Calculated properties

Formula	Space group	System	Theory	Remark	Result
HgZn3S3Se	P3m1	-	MACE-MPA-0 (machine-learned potential)	-	min. optical phonon freq. at Γ (imag. as negative) 33.35 1/cm
GeSb2S2Te2	-	sheet	rVV10	-	min. optical phonon freq. at Γ (imag. as negative) 30.81 1/cm
2H-SiC	P63mc	-2% biaxial strain in the (11-20) plane	MACE-MPA-0 (machine-learned potential)	-	min. optical phonon freq. at Γ (imag. as negative) 257.8 1/cm
Au2AsPO8	No. 5	-	MACE-MPA-0 (machine-learned potential)	doubtful: it relaxed to a cell whose proportions differ from the given one's by over 8%	min. optical phonon freq. at Γ (imag. as negative) 85.52 1/cm
GeSc2Se2Te2	-	nanosheet	PBEsol	-	min. optical phonon freq. at Γ (imag. as negative) 27.85 1/cm
SnHgS2	R-3m	-	MACE-MPA-0 (machine-learned potential)	-	min. optical phonon freq. at Γ (imag. as negative) 49.04 1/cm
InGa2P3	Imm2	-	PBEsol	-	min. optical phonon freq. at Γ (imag. as negative) 76.14 1/cm
OsMg2H6	No. 225	(111)-plane biaxial strain: +3%	PBEsol	-	min. optical phonon freq. at Γ (imag. as negative) 139.2 1/cm; average ε∞ 5.173; orientationally averaged refractive index in the long-wavelength limit 2.275; birefringence Δn (ne − no) -0.015
CaZnO2	P-4m2	+1.5% biaxial strain in the (001) plane, other dimensions held	rigid-ion Morse (force field)	doubtful: it relaxed to a cell whose proportions differ from the given one's by over 8%	min. optical phonon freq. at Γ (imag. as negative) 159.3 1/cm
hexagonal WSi2	P6222	-	PBEsol	-	min. optical phonon freq. at Γ (imag. as negative) 153.7 1/cm
NbNa2NO6	No. 155	-	MACE-MPA-0+D3(BJ) (machine-learned potential)	-	min. optical phonon freq. at Γ (imag. as negative) -216.0 1/cm
2H-Si0.5Ge0.5	-	(0001)-plane biaxial strain: +3%	PET-OMat-S (machine-learned potential)	-	min. optical phonon freq. at Γ (imag. as negative) 74.22 1/cm